Computed values

Calculations on potassium tetrafluoromanganate(III) (KMnF$_4$) (P2$_1$/c) (element: K) with r2SCAN+U yield a mean binding energy of the K of 5.81 eV per atom, a mean voltage for removing all the K of 5.81 V, a swelling with the K, against the emptied crystal of 51.7 %, an energy above rivals with all the K removed of 43 meV per atom and a mean voltage of taking out all its K of 5.81 V.
With r²SCAN, we obtain for AsCuKO$_4$ (I$\bar{4}$) (element: K) a mean binding energy of the K of 4.46 eV per atom, a mean voltage for removing all the K of 4.46 V, a swelling with the K, against the emptied crystal of 37.5 %, an energy above rivals with all the K removed of 124 meV per atom and a mean voltage of taking out all its K of 4.46 V.
With r²SCAN, we obtain for the potassium gadolinium copper oxide KGdCuO$_3$ (C2/m) a binding energy averaged over all K atoms in the crystal of 2.69 eV per atom, a volume expansion on K insertion, relative to the empty host of 35.8 %, an average voltage for full K extraction of 2.69 V, an energy above competing phases after complete K removal of 109 meV atom⁻¹ and an energy relative to competing phases after complete removal of potassium of 109 meV atom⁻¹.